Simulation summary

r2SCAN+U gives NiO3Pd2 (Pmm2) a largest local moment of 1.68 μ_B, a net magnetization of 0.03 T, an absolute spin polarisation at the Fermi level of 23 % and an energy change from FM to the most stable non-FM ordering of -62 meV per magnetic atom.

r²SCAN gives Ba10Ni5O17 (Immm) (remark: the magnetic order is undecided) a largest local moment of 1.11 μ_B, a net magnetization of 0.11 T, an absolute spin polarisation at the Fermi level of 68 % and an energy change from FM to the most stable non-FM ordering of 0.0 meV per magnetic atom.

r2SCAN+rVV10 gives CmPS3 (P2_1/m) (remark: the magnetic order is undecided) a largest local moment of 6.76 μ_B, a net magnetization of 0.80 T and an energy change from FM to the most stable non-FM ordering of 0.0 meV per magnetic atom.

r²SCAN gives AsCrNdO (P4/nmm) (remark: 4f moments left out) a largest local moment of 3.04 μ_B, a net magnetization of 0.00 T, an absolute spin polarisation at the Fermi level of 0.00 % and an energy change from FM to the most stable non-FM ordering of -153 meV per magnetic atom.